La3Y3InGa2Ge3 in C2, +1.5% biaxial strain in the (001) plane | PET-OMat-S (machine-learned potential) | lowest ω_opt(Γ) (< 0 if imaginary) 64.98 cm^-1
Li2LaYSe4 in P2/m | r2SCAN+D3(BJ) | harmonic average of the effective mass of holes over crystal directions 0.795 m0
magnesium pyrovanadate in P-1 | PBEsol | theoretical band gap Eg 2.75 eV
Al2SiS in I-42d | PBEsol | lowest ω_opt(Γ) (< 0 if imaginary) 108.4 cm^-1 | directionally averaged lattice thermal conductivity κL at 300 K 21.11 W/(m·K) | basal-plane (⊥ c) lattice thermal conductivity at T = 300 K 21.53 W/(m·K) | lattice thermal conductivity parallel to c (300 K) 20.29 W/(m·K) | average κL at 300 K (isotopically pure) 21.25 W/(m·K) | mean electronic dielectric constant ε∞ 10.31